Calculated properties

With r2SCAN, we obtain for Hf2Zr5TiC4N4 [#12] a calculated band gap E_g of 0.0 eV. Calculations on Hg2Zn3S2Te3 [#44] with HSE06 yield a calculated band gap E_g of 0.7 eV. With HISS, we obtain for the (111) facet of Ti6Ga2C [#225] (4.7 Å thin film) a calculated band gap E_g of 0.0 eV. Calculations on the (110) facet of Ti2TaIr [#123] (4.4 Å thin film) with HSE06 yield a calculated band gap E_g of 0.0 eV. Calculations on SrAu6Si [#166] with HSEsol yield a calculated band gap E_g of 0.0 eV. Calculations on Au8In [#139] with HSE06 yield a calculated band gap E_g of 0.0 eV. With AM05, we obtain for Ba2Ag2Zn4GaPb [C2] a calculated band gap E_g of 0.0 eV. With GW (G0W0@PBEsol), we obtain for Ba2ZnCdO2S2 [#8] a calculated band gap E_g of 3.2 eV.